According to DFT-r2SCAN, Y4Nb2In3C3 (space group C2/c) has a principal component of the electric field gradient at the niobium site of 7.10 ×10²¹ V/m², a Nb-site field-gradient asymmetry parameter of 0.38, a modulus of the niobium nuclear quadrupole coupling e²Qq/h of 54.9 MHz and a maximum niobium nuclear quadrupole resonance (NQR) frequency of 9.05 MHz.

At the DFT-r2SCAN level, Ag3Mg2La3 (space group P63/mcm) shows a principal component of the electric field gradient at the lanthanum site of 5.06 ×10²¹ V/m², a La-site field-gradient asymmetry parameter of 0.80, a modulus of the lanthanum nuclear quadrupole coupling e²Qq/h of 25.2 MHz, a maximum lanthanum nuclear quadrupole resonance (NQR) frequency of 5.03 MHz, a principal component of the electric field gradient at the magnesium site of 0.09 ×10²¹ V/m² and a Mg-site field-gradient asymmetry parameter of 0.00.